C18H18Cl2N2O2 [P-1, no. 2] was studied in r2SCAN+rVV10, where its N quadrupolar coupling constant CQ (absolute value) equals 4.00 MHz, its highest ν_NQR(N) equals 3.26 MHz, its Vzz(Cl) equals 34.3 ×10²¹ V/m², its electric field gradient asymmetry η at the chlorine nucleus equals 0.07, its Cl quadrupolar coupling constant CQ (absolute value) equals 67.8 MHz and its highest ν_NQR(Cl) equals 33.9 MHz.
Within r2SCAN+rVV10, CsSrAcBr6 (cesium strontium actinium bromide) [P-31c, no. 163] is found to have a Sr quadrupolar coupling constant CQ (absolute value) of 1.25 MHz, a highest ν_NQR(Sr) of 0.208 MHz, a Vzz(Ac) of 1.30 ×10²¹ V/m², an electric field gradient asymmetry η at the actinium nucleus of 0.00, a Vzz(Br) of -4.50 ×10²¹ V/m² and an electric field gradient asymmetry η at the bromine nucleus of 0.63.
C16H11MnMoO9S2 [P-1, no. 2] was studied in r2SCAN+rVV10, where its Mo quadrupolar coupling constant CQ (absolute value) equals 3.98 MHz and its highest ν_NQR(Mo) equals 1.14 MHz.
Within r²SCAN, intermetallic Sc4RuCu2 [R-3m, no. 166] is found to have a Cu quadrupolar coupling constant CQ (absolute value) of 3.15 MHz and a highest ν_NQR(Cu) of 1.58 MHz.
BiCu3Se3 (bismuth copper selenide) [R-3, no. 148] was studied in r²SCAN, where its Cu quadrupolar coupling constant CQ (absolute value) equals 14.4 MHz, its highest ν_NQR(Cu) equals 8.13 MHz, its Vzz(Se) equals -11.4 ×10²¹ V/m² and its electric field gradient asymmetry η at the selenium nucleus equals 0.70.
K2Lu(CO3)(PO4) [P21/m, no. 11] was studied in r²SCAN, where its Lu quadrupolar coupling constant CQ (absolute value) equals 539 MHz, its highest ν_NQR(Lu) equals 112 MHz, its Vzz(C) equals 2.95 ×10²¹ V/m², its electric field gradient asymmetry η at the carbon nucleus equals 0.39, its Vzz(P) equals -1.20 ×10²¹ V/m² and its electric field gradient asymmetry η at the phosphorus nucleus equals 0.12.
NaYbAsS4 [Ama2, no. 40] was studied in r²SCAN, where its As quadrupolar coupling constant CQ (absolute value) equals 19.3 MHz and its highest ν_NQR(As) equals 9.92 MHz.
Within r2SCAN+rVV10, Rb2PtI4Br2 [I4/mmm, no. 139] is found to have an I quadrupolar coupling constant CQ (absolute value) of 1342 MHz, a highest ν_NQR(I) of 403 MHz, a Vzz(Br) of 56.2 ×10²¹ V/m², an electric field gradient asymmetry η at the bromine nucleus of 0.00, a Br quadrupolar coupling constant CQ (absolute value) of 420 MHz and a highest ν_NQR(Br) of 210 MHz.
RbThSe2Cl [P21/m, no. 11] was studied in r2SCAN+rVV10, where its Th quadrupolar coupling constant CQ (absolute value) equals 833 MHz, its highest ν_NQR(Th) equals 243 MHz, its Vzz(Cl) equals 3.14 ×10²¹ V/m², its electric field gradient asymmetry η at the chlorine nucleus equals 0.03, its Cl quadrupolar coupling constant CQ (absolute value) equals 6.20 MHz and its highest ν_NQR(Cl) equals 3.10 MHz.
Within r2SCAN+U, LaEuCuO4 [I4mm] is found to have a Cu quadrupolar coupling constant CQ (absolute value) of 30.5 MHz and a highest ν_NQR(Cu) of 15.2 MHz.
CaLa4Pt4 [I4/m] was studied in r²SCAN, where its La quadrupolar coupling constant CQ (absolute value) equals 26.6 MHz and its highest ν_NQR(La) equals 5.70 MHz.
Ca6Ge2NS [P21/c] was studied in r2SCAN+rVV10, where its N quadrupolar coupling constant CQ (absolute value) equals 0.190 MHz, its highest ν_NQR(N) equals 0.179 MHz, its Vzz(S) equals 0.77 ×10²¹ V/m², its electric field gradient asymmetry η at the sulfur nucleus equals 0.70, its S quadrupolar coupling constant CQ (absolute value) equals 1.29 MHz and its highest ν_NQR(S) equals 0.694 MHz.
Within r²SCAN, intermetallic BaCu3Zn [P21/m, no. 11] is found to have a Zn quadrupolar coupling constant CQ (absolute value) of 16.0 MHz and a highest ν_NQR(Zn) of 4.56 MHz.
Within r²SCAN, CaZr2S4 [Cmcm] is found to have a Zr quadrupolar coupling constant CQ (absolute value) of 10.8 MHz and a highest ν_NQR(Zr) of 3.20 MHz.
Within r²SCAN, BaCrSeO6 [C2, no. 5] is found to have a Cr quadrupolar coupling constant CQ (absolute value) of 25.1 MHz, a highest ν_NQR(Cr) of 12.6 MHz, a Vzz(Se) of 6.60 ×10²¹ V/m² and an electric field gradient asymmetry η at the selenium nucleus of 0.09.
intermetallic La5Sc4Ga4 [I4/m, no. 87] was studied in r²SCAN, where its Ga quadrupolar coupling constant CQ (absolute value) equals 14.8 MHz and its highest ν_NQR(Ga) equals 7.42 MHz.